Formula & Symmetry & Case & Functional & Electronic DOS in a window of about ±0.4 eV centered on the Fermi energy [states/eV per atom] \\
\hline
tetragonal Ti$_{5}$Si$_{3}$ & I4/mcm & neutral B$_{i}$, supercell of 32 atoms & GGA-PBEsol & 0.947 \\